Task: estimate the HSE06 (partly with r2SCAN force constants) + T-matrix result for Sn_P in B3 aluminum phosphide (charge -1) (remark: not checked against measurements; the defect's scattering is probably a little low; a charged defect's resonance can depend on the cell's size).
Answer: lowest phonon resonance frequency (sharp or broad resonance) in the scattering phase shifts 2.4 THz